When Cu₃InSnSe₂ (space group R3̄m, No. 166) is calculated with PET-OMat-S (machine-learned potential), the elastic constant C44 is 14.91 GPa, the Poisson's ratio (Hill average) is 0.336, the longitudinal speed of sound in a polycrystal is 3.116 km/s, the transverse speed of sound in a polycrystal is 1.548 km/s and the elastic Debye temperature is 191.8 K.

We ran PET-MAD-S 1.6 (machine-learned potential) on Cd₇HgSe₈ (space group P3m1, No. 156) and found that its elastic constant C44 is 13.39 GPa, its Poisson's ratio (Hill average) is 0.352, its longitudinal speed of sound in a polycrystal is 3.453 km/s, its transverse speed of sound in a polycrystal is 1.652 km/s and its elastic Debye temperature is 180.1 K.

We ran rVV10 on SnGeSb₂Te₅ (space group R3m, No. 160) and found that its elastic constant C44 is 10.79 GPa and its Poisson's ratio (Hill average) is 0.312.

We ran PET-OMAD-S (machine-learned potential) on K₃Cu₃P₂ (space group R3̄m, No. 166) and found that its elastic constant C44 is 14.91 GPa, its Poisson's ratio (Hill average) is 0.311, its longitudinal speed of sound in a polycrystal is 3.604 km/s, its transverse speed of sound in a polycrystal is 1.889 km/s and its elastic Debye temperature is 223.1 K.

When CsRbAuI (space group F4̄3m, No. 216) is calculated with PBEsol, the elastic constant C44 is 6.23 GPa, the Poisson's ratio (Hill average) is 0.283, the longitudinal speed of sound in a polycrystal is 2.024 km/s, the transverse speed of sound in a polycrystal is 1.114 km/s and the elastic Debye temperature is 108.3 K.

When HgMgS₂ (space group P3m1, No. 156) is calculated with PET-OMAD-S (machine-learned potential), the elastic constant C44 is 12.63 GPa, the Poisson's ratio (Hill average) is 0.380, the longitudinal speed of sound in a polycrystal is 3.905 km/s, the transverse speed of sound in a polycrystal is 1.716 km/s and the elastic Debye temperature is 200.3 K.

We ran PBEsol on half-Heusler HfRhAs (space group F-43m) and found that its elastic constant C44 is 73.34 GPa, its Poisson's ratio (Hill average) is 0.339, its longitudinal speed of sound in a polycrystal is 4.766 km/s, its transverse speed of sound in a polycrystal is 2.354 km/s and its elastic Debye temperature is 299.6 K.

When BaCu₂P₂ (space group P4/nmm, No. 129) is calculated with PET-OMat-S (machine-learned potential), the elastic constant C44 is 63.69 GPa, the Poisson's ratio (Hill average) is 0.274, the longitudinal speed of sound in a polycrystal is 4.625 km/s, the transverse speed of sound in a polycrystal is 2.582 km/s and the elastic Debye temperature is 324.1 K.

We ran PBEsol on ZnAgCu (space group I4mm, No. 107) and found that its elastic constant C44 is 77.61 GPa, its Drude plasma energy (mean over directions) is 8.840 eV, its Drude plasma energy (in the basal plane) is 9.032 eV, its Drude plasma energy (along c) is 8.443 eV, its resistivity times mean free path, ρλ (mean over directions) is 7.978 10⁻¹⁶ Ω m² and its resistivity times mean free path, ρλ (in the basal plane) is 7.514 10⁻¹⁶ Ω m².

We ran PBEsol on Ga4B2As3Sb3 (space group P3m1) and found that its elastic constant C44 is 34.86 GPa, its Poisson's ratio (Hill average) is 0.290, its Vickers hardness (empirical estimate) is 4.909 GPa, its longitudinal speed of sound in a polycrystal is 4.464 km/s, its transverse speed of sound in a polycrystal is 2.429 km/s and its elastic Debye temperature is 286.3 K.

When BaGaPO (space group P3m1) is calculated with MACE-MPA-0 (machine-learned potential), the elastic constant C44 is 32.69 GPa, the Poisson's ratio (Hill average) is 0.294, the longitudinal speed of sound in a polycrystal is 4.237 km/s, the transverse speed of sound in a polycrystal is 2.290 km/s and the elastic Debye temperature is 272.1 K.

When Rh2InSn (space group P4/mmm) is calculated with PET-OMAD-S (machine-learned potential), the elastic constant C44 is 58.75 GPa, the Poisson's ratio (Hill average) is 0.357, the longitudinal speed of sound in a polycrystal is 4.500 km/s, the transverse speed of sound in a polycrystal is 2.120 km/s and the elastic Debye temperature is 279.8 K.

When MoPt₂Ni (space group P4/mmm, No. 123) is calculated with MACE-MPA-0 (machine-learned potential), the elastic constant C44 is 106.7 GPa, the Poisson's ratio (Hill average) is 0.328, the longitudinal speed of sound in a polycrystal is 4.935 km/s, the transverse speed of sound in a polycrystal is 2.498 km/s and the elastic Debye temperature is 341.4 K.

When Y₂HfN₃ (space group P3̄m1, No. 164) is calculated with PET-OMat-S (machine-learned potential), the elastic constant C44 is 141.6 GPa, the Poisson's ratio (Hill average) is 0.204, the longitudinal speed of sound in a polycrystal is 6.712 km/s, the transverse speed of sound in a polycrystal is 4.091 km/s and the elastic Debye temperature is 565.1 K.

We ran SevenNet-l3i5 (machine-learned potential) on VTaC (space group R3m, No. 160) (remark: doubtful: the cell is unstable against strain in DFT) and found that its elastic constant C44 is 47.06 GPa, its Poisson's ratio (Hill average) is 0.370, its longitudinal speed of sound in a polycrystal is 5.296 km/s, its transverse speed of sound in a polycrystal is 2.404 km/s and its elastic Debye temperature is 346.1 K.

When NaAg₂BiCl₆ (space group R3, No. 146) is calculated with PBEsol, the elastic constant C44 is 6.64 GPa, the highest zone-centre vibration of the computed cell is 248.2 cm⁻¹, the Poisson's ratio (Hill average) is 0.409, the longitudinal speed of sound in a polycrystal is 3.020 km/s, the transverse speed of sound in a polycrystal is 1.183 km/s and the elastic Debye temperature is 136.0 K.